{"formula": "wurtz-stannite Cu2MnSiSe4", "case": "(110) slab, terminated by MnSe over CuSe", "xc": "r2SCAN", "surface energy [J/m²]": 0.28}